cassiterite (SnO2), point defect Rh_Sn, charge 0, spin 1/2, about D2h symmetry, nucleus: Sn with 6 O at 2.06 to 2.07 Å, 3.7 Å from the atom with the most spin, mean of 4 alike | DD-PBE0 on HSE06 geometries (remark: the isotropic part lacks core polarization) | isotropic ¹¹⁹Sn hyperfine coupling constant A_iso 5.23 MHz | axial component b of the tin-119 hyperfine tensor (A∥ = A_iso + 2b) 0.36 MHz